Simulation summary

cubic Ni<sub>3</sub>Si (Pm-3m), interstitial Br (Br<sub>i</sub>) diffusion, resting state Br_Si plus kicked-out Si, rate-limiting saddle of three-dimensional migration, CN = 6 Ni + 1 Si, off-lattice host Ni; r²SCAN; shortest Br-Ni distance 2.11 Å; shortest Br-Si distance 2.56 Å; distance of Br from the nearest ideal Ni site (a vacated one) 1.07 Å
wurtzite AlN (P63mc), O on N's site next to Y on Al's site, charge -1, atom: Y with 4 N at 2.17 to 2.88 Å and 1 O at 2.18 Å, part of the defect; PBEsol ΔSCF on r2SCAN geometries (remark: such values missed their lab check, which had only other elements); core-level Y 3d binding-energy shift (relative to Y on Al's site at charge 0) -1.01 eV
adsorbed SiHI<sub>2</sub> on Si-terminated NbSi<sub>2</sub>(10-12) carrying 9.1 pre-adsorbed Cl per nm², 1.53 nm² surface supercell; rev-vdW-DF2 (remark: this method missed its lab check on clean surfaces; the surface itself rearranges; the layer rearranges into a higher form than its reference, and a lower one may exist; the layer has a lower arrangement that the search missed; the search may have missed a lower arrangement of the layer; may include a further rebuilding of the surface); formation energy (against HI(g), SiH4(g) and H2(g)) -1.53 eV
WSe<sub>2</sub> (2H polytype, P63/mmc) containing 3.2×10²⁰ Sb atoms per cm³ on 1% of its Se lattice sites, layered bulk, periodic dopants (q = 0), undoped r2SCAN+rVV10 cell, w/o SOC; LAK on r2SCAN+rVV10 geometries (remark: not checked against measurements); number of free holes per dopant 1